Q: What does PET-OMat-S (machine-learned potential) give for GaFeV₂ [Ama2, No. 40]?
A: The volume is 12.7 Å3/atom.

Q: What does r2SCAN meta-GGA give for SnCrO₂ [R3̄m, No. 166]?
A: The density of states within about 0.4 eV of the Fermi energy is 0.116 states/eV per atom, the spin polarization ratio near the Fermi energy is -0.28 % and the largest atomic spin magnetic moment is 2.630 μ_B.

Q: What does DFT (PBEsol) give for AgRu₅Sc₆ [Immm, No. 71]?
A: The formation energy per atom is -0.51 eV per atom.

Task: estimate the DFT (PBEsol) result for a neutral Ga-on-P antisite (GaP) (site 1 of 6) in GaIn₅P₆ [P3m1, No. 156] (supercell of 36 atoms).
Answer: largest atomic spin magnetic moment 0.011 μ_B

Q: What does DFT (PBEsol) give for PdMnYSi₂ [I4̄m2, No. 119]?
A: The volume is 15.7 Å3/atom.

Q: What does HSE06 hybrid DFT give for Co₂RhLa₆ [P3̄1m, No. 162]?
A: The density of states within about 0.2 eV of the Fermi energy is 0.726 states/eV per atom.

Task: estimate the r²SCAN+SOC result for Pb substituting for Al (site 1 of 2) in Ni4ZnAl3 [P4/mmm] (1 in 12).
Answer: density of states within about 0.4 eV of the Fermi energy 0.441 states/eV per atom

Q: What does HISS give for a neutral Si vacancy (VSi) (10-fold site) in TaTi₂Si₆ [C222, No. 21] (supercell of 36 atoms)?
A: The density of states within about 0.4 eV of the Fermi energy is 0.277 states/eV per atom.

Task: estimate the PBEsol+DMFT result for CoBa₂B₂O₆ [C2/m, No. 12] (remark: not the ground state).
Answer: calculated bandgap energy 4.70 eV

Q: What does HSE06+BSE give for an isolated sheet of AlPS₄ [C2/m, No. 12] (1L nanosheet)?
A: The binding energy E_bind of the lowest momentum-direct exciton is 1.114 eV and the first bright exciton energy EX is 2.974 eV.

Task: estimate the r2SCAN meta-GGA result for a neutral Ni vacancy (VNi) in CuNi₄Zr [F4̄3m, No. 216] (24-atom simulation cell, with respect to the elemental phases).
Answer: formation energy 1.72 eV

Q: What does DFT-LDA give for a Sn-on-Bi substitution (SnBi) in a sheet of BiZnCu (substituted fraction x = 1/8) (remark: doubtful)?
A: The density of states within about 0.4 eV of the Fermi energy is 0.277 states/eV per atom.

Task: estimate the HSE06 hybrid DFT result for a neutral Cs interstitial in Cs2MgCrH6 [P-3m1] (30-atom cell).
Answer: calculated gap between the highest occupied and lowest unoccupied levels 0.000 eV, total spin moment per cell 5 μ_B and largest atomic spin magnetic moment 1.870 μ_B

Task: estimate the HSE06 hybrid DFT result for a neutral O interstitial defect (Oᵢ) in Ga₆Ni₅ [C2/m, No. 12] (Ni-rich environment, 33 atoms per supercell) (remark: doubtful: it includes the strain energy of another functional's geometry).
Answer: formation energy 0.74 eV

Q: What does HSE06 hybrid DFT give for the (110) surface of ScTi2Ru3 [P4/mmm] (8.7 Å film) (remark: doubtful: it includes the strain energy of another functional's geometry)?
A: The specific surface energy is 2.73 J/m2.

Q: What does DD-r²SCANH give for K2BC3N3 [Fdd2]?
A: The calculated gap between the highest occupied and lowest unoccupied levels is 5.195 eV.